Q: What does r²SCAN + T-matrix and Boltzmann transport give for a Fe-for-In substitution (Fe_In) in GaInZnO4 in R3m, no. 160 (ordered structure, charge state +2, 3 unpaired electrons, phonon-carrier scattering neglected, defect concentration 1×10²⁰ cm⁻³, T = 300 K, RTA) (remark: this method missed its lab check on dopants that give free carriers; the defect's scattering is probably a little low; leaves out scattering by the defect's spin or reorientation; the change in the bonds probably reaches beyond the atoms calculated; the real, disordered material conducts heat much less well)?
A: The cut-off frequency below which phonon modes account for 50% of the lattice heat conduction is 1.4 THz and the Λ_ph at 50% cumulative κ_ph is 270 nm.

Task: estimate the transition-state theory on rev-vdW-DF2//r²SCAN+rVV10 result for the reaction [C4H12NSi]* + Ru(acac)2(CO)2 → [C4H12NSi]Ru(acac)2(CO)* + CO (Ru(acac)2(CO)2 = bis(acetylacetonato)dicarbonylruthenium) at a full inhibitor layer of bis(dimethylamino)dimethylsilane (bound by SiMe2(NMe2)2 + H* → SiC4H12N* + C2H7N; 2.1 per nm²) on non-crystalline SiO2 with 4.1 surface OH groups per square nanometer (supercell area 1.45 nm², p_gas = 10 Pa) (remark: not checked against measurements; one patch of a glass that a learned potential made; the slab has a lower form; with estimated vibrations).
Answer: log10(r_net / s⁻¹) per site at 150 °C, competing reactions neglected -23.0, log10(r_net / s⁻¹) per site at 250 °C, competing reactions neglected -19.3 and log10(r_net / s⁻¹) per site at 350 °C, competing reactions neglected -16.8